interface between Cu(001) and rock salt-structured TiC(001)
functional: r2SCAN+rVV10
work of separation: 2.54 J/m²
work of adhesion (at most twice the metal's surface energy): 2.54 J/m²
contact angle: 75 degrees
spacing: 2.03 Å
experimental value: Cu on TiC: work of adhesion = 0.886 J/m² (ceramic, 1403 K, liquid Cu, after 180 min, literature surface tension, sessile drop contact angle)

Pmmn CuTe(001) on P-3m1 PtSe2(0001)
functional: r2SCAN+rVV10
work of separation: 0.32 J/m²
shortest distance across: 3.62 Å
contact potential: -0.10 eV

InN(10-10)/BiOBr(001) stack
functional: r2SCAN+rVV10
work of separation: 0.33 J/m²
shortest distance across: 3.09 Å
interface dipole: 0.39 eV

Se(10-10)/Dy2O2Te(103) stack
functional: r2SCAN+rVV10
work of separation: 0.41 J/m²
shortest distance across: 2.64 Å
interface dipole: 0.33 eV